rSCAN predicts that the (010) surface of FeAs2 (Pnnm) (14.7 Å film) (remark: doubtful) has a work function of 5.1 eV.